InGaZnO4 (amorphous, low density, 5.53 g/cm³), O vacancy holding one H (charge 0; with one electron trapped on metals)
functional: r2SCAN meta-GGA
remark: not checked against measurements; a learned potential made the glass; such forms are almost never the stable ones; some sites may ionize in a larger cell
mean overall electron spin resonance rms line width due to In, Ga and H hyperfine structure across 16 sites: 447.5 mT
second-moment width √M2 of the whole EPR spectrum from In, Ga and H hyperfine couplings (lowest of 16 sites): 55.9 mT
SD of the complete ESR hyperfine pattern from In, Ga and H (maximum of 16 sites): 882.0 mT
site-to-site scatter (1σ, 16 sites) in the standard deviation of the entire EPR pattern arising from In, Ga and H hyperfine interactions: 186.4 mT